At the r²SCAN+rVV10 level, the band of the antisymmetric deformation of GeH3 bonded to Si (2 modes per cell) at the reacting site after the step GeH4(g) → GeH3* + H* (at two bonded surface atoms (bare Si and bare Si)) on otherwise H-terminated Si(110) (1.3 nm² surface cell) (remark: not checked against measurements; this method's intensities are noisy on Si and Ge, and weak ones by twofold or more; the product may have lower forms) shows an infrared intensity (per cell, field normal to the surface) of 2.6 km/mol. According to r²SCAN, an H atom (neighbours Ga at 1.69 Å (which has 4 O), Zn at 1.85 Å (4 O), Zn at 1.87 Å (5 O); nearest O at 2.23 and 2.33 Å) at an O vacancy holding one H (charge -1; as H on metal; the missing O was bonded to 1 Ga and 3 Zn; nearest metals Ga at 1.6 Å, Zn at 1.6 Å, Ga at 2.0 Å, Ga at 3.2 Å and Ga at 3.3 Å) in amorphous indium gallium zinc oxide with an atomic ratio of In:Ga:Zn = 1:3:2 (remark: such values missed their lab check, which had only other elements; a learned potential made the glass; it may ionize in a larger cell; metals trap two of the electrons, and in HSE06 such forms are almost never as stable as charge +1) has a quadrupole coupling C_Q of ²H of -0.039 MHz and a field-gradient asymmetry η of 0.57. At the r²SCAN-D4//PBE0-D3(BJ) level, the gas-phase reaction Sr(OMe)2 → SrH(OMe) + HCHO (remark: not checked against measurements) shows a reaction enthalpy at 298 K of 254.3 kJ/mol. According to harmonic free energies on r²SCAN+rVV10//rev-vdW-DF2, adsorbed NH3 on the (10-15) surface of ruthenium (supercell area of 1.35 nm²) (remark: rough, and ignores reactions) has an equilibrium coverage (200 °C, under 10 Pa of NH3) of 3.0 per nm², an equilibrium coverage (300 °C, under 10 Pa of NH3) of 0.7 per nm² and an equilibrium coverage (400 °C, under 10 Pa of NH3) of 0.0 per nm². According to r²SCAN, an O atom (bonded to 2 Ga and 1 Zn; 3.41 Å from the defect) at an O vacancy holding one H (charge -1; as H on metal; the missing O was bonded to 1 In and 3 Zn; nearest metals In at 1.6 Å, In at 1.8 Å, Zn at 2.0 Å, Zn at 3.6 Å and In at 3.9 Å) in non-crystalline InGaZnO4 formed by cooling at 270 kelvin per picosecond (remark: such values missed their lab check; a learned potential made the glass; metals trap two of the electrons, and in HSE06 such forms are almost never as stable as charge +1; includes a lasting rearrangement of the glass) has a quadrupole coupling C_Q of ¹⁷O of 5.61 MHz and a field-gradient asymmetry η of 0.15. According to rev-vdW-DF2, atomic P adsorbed on Si-terminated C54-TiSi2(111) (remark: this method missed its lab check) has a formation energy (against PH3(g) and H2(g)) of -0.83 eV. According to transition-state theory on optB88-vdW//r²SCAN+rVV10, the reaction Hf(NMe2)4 → C8H23HfN4* + H* (by C-H scission; Hf(NMe2)4 = tetrakis(dimethylamido)hafnium) at a full inhibitor layer of pyridine (bound by pyridine → C5H4N* + ½ H2; 4.6 per nm²) on clean (110) surface of molybdenum (supercell area 1.54 nm², p_gas = 10 Pa) (remark: not checked against measurements; a product has no bond to the surface, and might desorb; assumes that the H is carried off; with estimated vibrations) has a log10 of the net rate per site in s⁻¹, ignoring competing reactions (150 °C) of -21.0, a log10 of the net rate per site in s⁻¹, ignoring competing reactions (250 °C) of -18.2 and a log10 of the net rate per site in s⁻¹, ignoring competing reactions (350 °C) of -16.2. At the r²SCAN+rVV10 level, the reaction MoOF4 → MoOF3* + F* (opening one of the surface's Si-O bonds) on methylated a-SiO2 slab modeling SiOCH, bearing 2.8 Si-CH3 groups and 1.4 OH groups per nm² (surface cell area 1.45 nm²) (remark: one patch of a glass that a learned potential made; the slab may have a lower form) shows a Bader charge of the reacting Si atom at the transition state of 3.37 e, a Bader charge of the reacting O atom at the transition state of -1.42 e, a Bader charge of the reacting Mo atom at the transition state of 2.96 e and a Bader charge of the reacting F atom at the transition state of -0.84 e.